Computed values

Si vacancy with added 2 H near the interface of nitrided SiO2 on 4H-SiC(11-20), distance 2.2 Å from interface 1 into 4H-SiC by HISS (remark: one site in one model; a broken-symmetry spin state; the same calculation in HSE06 missed its lab check) → transition level above valence band of 4H-SiC (0/-1) 1.90 eV